Calculated properties

compound	space group	method	remark	E_form [eV per atom]
Sb4STe5	Pm	HSE06+D3(BJ)	-	-0.14
Sn2GeSe3	P3m1	r2SCAN meta-GGA	-	-0.32
Sc4Pd2AgIn	R-3m	r²SCAN+rVV10	doubtful: it includes the strain energy of another functional's geometry	-0.65
In3AlAs4	Amm2	r2SCAN meta-GGA	-	-0.43
Ta3Nb3B8	P-1	DFT (PBEsol)	-	-0.84
RbCdBiBr5Cl	P1	HSE06 hybrid DFT	-	-1.22
BaGa2O4	P6322	SOGGA11	-	-1.85
Ta3VCr2Co2	I4mm	RPA@PBEsol	doubtful: it includes the strain energy of another functional's geometry	-0.08
MgSc2Au2	P4/mbm	optB86b-vdW	doubtful: it includes the strain energy of another functional's geometry	-0.72
Ti8MoWRh6	I4/mmm	PET-MAD-S 1.6 (machine-learned potential)	-	-0.67
MgCd2ZnO4	C2/m	DFT (PBEsol)	-	-1.53
SrMg5	P6/mmm	PET-OMat-S (machine-learned potential)	-	-0.05